scheelite-type yttrium orthovanadate, iridium dopant on a vanadium site (Ir_V), with 25% iridium by r2SCAN0 -> computed widest DOS gap near the Fermi level E_F 2.993 eV, computed gap between the highest occupied and lowest unoccupied levels 2.993 eV, net spin magnetic moment per cell 2 Bohr magnetons, largest atomic spin magnetic moment 0.970 Bohr magnetons; vs experiment: undoped YVO4 (I41/amd): optical gap 4.0 eV (absorption edge, approximate)
SnGe2Si13 (Cm), neutral Ge vacancy (next to 1 Ge and 3 Si), 32-atom cell by PBE0-1/3 (remark: doubtful: the cell, or its vacuum, may be too small for this result) -> computed widest DOS gap near the Fermi level E_F 1.575 eV, computed gap between the highest occupied and lowest unoccupied levels 1.575 eV
In2Ga2P3As (Amm2), neutral Ga vacancy (next to 2 As and 2 P), 32-atom cell by GGA-PBEsol -> computed gap between the highest occupied and lowest unoccupied levels 0.000 eV
Al4ZrSiO10 (Amm2) by HSE -> computed E_g 6.34 eV
Al2Se2Te (I4_1md) by HSE12 -> computed widest DOS gap near the Fermi level E_F 3.611 eV, computed gap between the highest occupied and lowest unoccupied levels 3.611 eV
Nb2Ru2Au (P4/mbm), Ni substituting for Au, 1 in 6 by GGA-PBEsol -> substitutional energy 0.87 eV
CaZrFe4Si4 (P4/mmm) by GGA-PBEsol -> electronic density of states near the Fermi level (within about 0.4 eV) 0.973 states/eV per atom, spin polarization P close to the Fermi level -8.11 %
Ba3MnNb2O9 (barium manganese niobate) (P-3m1), neutral niobium vacancy (V_Nb), vs. pure elements, 30 atoms/cell by HSE (remark: doubtful: it includes the strain energy of another functional's geometry) -> ΔE_f 11.68 eV
Ta6WMo(100) slab (I4/mmm), t_film = 4.6 Å by GGA-PBEsol -> specific surface energy 2.85 J m⁻²
V3PdCu(110) slab (I4mm), t_film = 6.4 Å by PBEsol+DMFT -> maximum long-time d-shell magnetic moment in the paramagnetic phase 0.705 Bohr magnetons, maximum instantaneous local moment of a d shell 2.143 Bohr magnetons, ratio of the quasiparticle effective mass to the band mass 1.508
Sr2SnPbH12 (R-3) by r²SCAN -> average volume per atom 11.7 Å³/atom
In2PSb (Cm) by GGA-PBEsol -> compression modulus 53 GPa